We ran rev-vdW-DF2 on VSn2S2Se4 in C2/m and found that its formation enthalpy is -0.46 eV per atom.

When MnAl (manganese aluminum) in Pm-3m (-0.75% strain applied along the [111] axis) is calculated with PBEsol+DMFT, the largest lasting magnetic moment of any d shell in the paramagnetic regime is 1.950 Bohr magnetons, the largest instantaneous d-shell magnetic moment is 2.559 Bohr magnetons and the QP mass enhancement is 4.274.

We ran HSE on Cs4K2SbP in P-6m2 (+1% strain applied along the [0001] axis) and found that its cell length a is 6.063 Å, its unit-cell parameter c is 11.88 Å, its ρ_calc is 3.349 g/cm3, its average nearest-neighbor distance ⟨dNN⟩ is 3.664 Å, its d_min(Cs–first shell) is 3.768 Å and its longest center-to-vertex distance in the Cs coordination polyhedron is 4.099 Å.

We ran GW (G₀W₀@r2SCAN) on In3VO7 in R3m and found that its calculated band-gap energy is 4.23 eV.